AgCu$_2$SnF$_8$ (C2/m, no. 12) by r2SCAN+U -> closest Cu–F contact distance 1.93 Å, closest Sn–F contact distance 1.98 Å, closest Ag–F contact distance 2.26 Å
BaPr$_2$Sc$_2$O$_7$ (P4$_2$/mnm, no. 136) by r2SCAN meta-GGA -> closest Sc–O contact distance 2.07 Å, closest Pr–O contact distance 2.32 Å, closest Ba–O contact distance 2.76 Å
CsFeIrO$_6$ (P312, no. 149) by r2SCAN+U -> closest Ir–O contact distance 1.87 Å, closest Fe–O contact distance 1.99 Å, closest Cs–O contact distance 3.06 Å
MgMn$_5$Pd$_6$ (Cmmm, no. 65) by r2SCAN meta-GGA -> closest Mn–Pd contact distance 2.68 Å, closest Mg–Pd contact distance 2.71 Å
RbPb$_3$Cl$_7$ (C2/m, no. 12) by r2SCAN+rVV10 -> closest Pb–Cl contact distance 2.84 Å, closest Rb–Cl contact distance 3.19 Å
MgZr$_2$Ge$_2$ (P4/mbm, no. 127) by r2SCAN meta-GGA -> Ge–Ge nearest-neighbor distance 2.76 Å, closest Mg–Ge contact distance 2.76 Å, closest Zr–Ge contact distance 2.76 Å
Sc$_3$Cu$_4$Sn$_4$ (Immm, no. 71) by r2SCAN meta-GGA -> closest Cu–Sn contact distance 2.56 Å, closest Sc–Sn contact distance 2.95 Å
Rb$_3$Pr$_2$YSe$_6$ (C2/m, no. 12) by r2SCAN+rVV10 -> closest Y–Se contact distance 2.90 Å, closest Pr–Se contact distance 2.99 Å, closest Rb–Se contact distance 3.40 Å
PdN$_2$F$_2$ (C2/m, no. 12) by r2SCAN+rVV10 -> N–N nearest-neighbor distance 1.09 Å, closest Pd–F contact distance 2.00 Å
Ba2Ti11O24 (P1) by r2SCAN meta-GGA -> closest Ti–O contact distance 1.81 Å, closest Ba–O contact distance 2.65 Å
NaLi$_3$Pa$_2$S$_6$ (C2/m, no. 12) by r2SCAN meta-GGA -> closest Pa–S contact distance 2.58 Å, closest Li–S contact distance 2.64 Å, closest Na–S contact distance 2.82 Å
Cs$_3$Rb$_2$InCl$_6$ (C2/m, no. 12) by r2SCAN+rVV10 -> closest In–Cl contact distance 3.23 Å, closest Rb–Cl contact distance 3.26 Å, closest Cs–Cl contact distance 3.41 Å